Formula & Case & Functional & Result \\
\hline
the second transition state in the aqueous cleavage of the Si-C bond of Si(CH3)(OH)2-CH3 (a cluster model of a low-k organosilicate) by HF2⁻ & 3 further explicit waters, etchant at 1 mol/L, associative path; at this point: Si-C breaks and H transfer & ωB97M-V/SMD//B3LYP-D4 & Si(central)–C(leaving) Wiberg index 0.35; IAO atomic charge at the Si centre 1.78 e; IAO charge on the leaving C -0.97 e \\
SiF$_3$–CH$_2$Cl in aqueous solution & before any attack on the bond shown by the dash & ωB97M-V/SMD//B3LYP-D4 & Si(central)–C(leaving) Wiberg index 0.79; IAO atomic charge at the Si centre 2.05 e; IAO charge on the leaving C -0.74 e; HOMO energy -10.982 eV; energy of the lowest unoccupied molecular orbital (which may be diffuse) 0.778 eV \\
first transition state in the aqueous cleavage of the Si-C bond of Si(OH)F2-CH2SiH3 (a cluster model of SiC or SiCO) by two HF & 3 further explicit waters, etchant at 1 mol/L, its parts already together, associative path; at this point: Si-F forms and 4 H transfers & ωB97M-V/SMD//B3LYP-D4 & Si(central)–C(leaving) Wiberg index 0.79; IAO atomic charge at the Si centre 1.90 e; IAO charge on the leaving C -1.13 e; Wiberg index for the partially formed Si-F bond 0.23 \\
second transition state of water-phase Si-C scission in the low-k organosilicate model Si(OH)$_3$-CH$_3$ by OH⁻ & 4 further explicit waters, etchant at 1 mol/L, associative path; at this point: Si-C breaks and H transfer & ωB97M-V/SMD//B3LYP-D4 & Si(central)–C(leaving) Wiberg index 0.19; IAO atomic charge at the Si centre 1.88 e; IAO charge on the leaving C -1.07 e \\
second transition state in the aqueous cleavage of the Si-C bond of SiF3-CH2Cl (a cluster model of a low-k film, as made or after a plasma) by HF2⁻ & 3 further explicit waters, etchant at 1 mol/L, associative path; at this point: Si-F forms and H transfer & ωB97M-V/SMD//B3LYP-D4 & Si(central)–C(leaving) Wiberg index 0.69; IAO atomic charge at the Si centre 1.93 e; IAO charge on the leaving C -0.70 e; Wiberg index for the partially formed Si-F bond 0.17 \\